Simulation summary

hybrid DFT (HSE06) run on trigonal Ni2LaMgP2 [P-3m1], (11-20) surface, film thickness 5.9 Å finished: work function = 3.7 eV
DFT (r2SCAN) run on LaPd2Sb2 [P4/nmm] finished: formation energy = -1.0 eV per atom
hybrid DFT (HSE06) run on hexagonal GaVO3 [P6_3/mmc], (10-10) surface, film thickness 10.9 Å finished: electron affinity = 3.4 eV
DFT (r2SCAN) run on Co2Ni2GeSi3 [Pm], neutral Si vacancy (next to 4 Co, 2 Ni and 2 Si), 32-atom cell, from the pure elements finished: formation energy = 3.2 eV